Simulation summary

Formula, Space group, Case, Functional, Remark, m_e* [m_e]
LaLuAl2O6, I-42m, at 3 GPa, r2SCAN+D3(BJ), -, 0.69
InScZnO4, R3m, -1% biaxial strain in the (0001) plane, DFT (LDA), -, 0.27
In5AlP6, Cm, +1.5% uniaxial strain along [001], DFT-PBEsol, -, 0.07
BaSrZr2O6, P4/mmm, -, DFT-r2SCAN, -, 0.51
HfZr3O8, P-4m2, "+2.4% uniaxial strain along [110], other dimensions held", GLLB-SC, -, 1.06
Be3ZnSe4, P-43m, -, DFT-PBE, -, 0.44
Cu4SiCS6, C2, -, DFT-PBEsol, doubtful, 0.83
Ge2N2O, Cmc2_1, +1.5% biaxial strain in the (001) plane, PW91, -, 0.31
InScNAs, P3m1, -, SCAN, doubtful, 0.82
germanium monosulfide, -, "two-dimensional (2D) nanosheet, +2.4% biaxial strain in its plane", DFT-PBE, -, 0.41
ScGa2N3, Imm2, -, rVV10, -, 0.30
Cd2SeS, Pmn2_1, -, DFT-r2SCAN, -, 0.12